| formula | symmetry | theory | mean altermagnetic splitting in HSE06 [eV] |
|---|---|---|---|
| Cs4KLiFe2F12 | R-3m, No. 166 | a test of r2SCAN+U's magnetic order (no splitting calculated) | 0.000 |